First-principles data

## ZnCdTaN3 (C2/m)
DFT-r2SCAN results
remark: doubtful: the cell and its end members may not have kept one structure
mixing enthalpy with respect to C2/m Cd2TaN3 and C2/m Zn2TaN3: 8.579 meV/atom